Simulation summary

crystal  system  theory  remark  ⁶⁷Zn quadrupolar coupling constant C_Q [MHz]  electric-field-gradient (EFG) asymmetry η
amorphous InGaZnO4  Zn atom (bonded to 5 O; 2.49 Å from the defect) at interstitial H (charge -1; as a hydroxyl; nearest metals Zn at 2.4 Å, Ga at 2.4 Å, Zn at 2.5 Å, In at 2.7 Å and In at 2.8 Å)  r2SCAN  such values missed their lab check; a learned potential made the glass; metals trap two of the electrons, and in HSE06 such forms are almost never as stable as charge +1  -9.3  0.36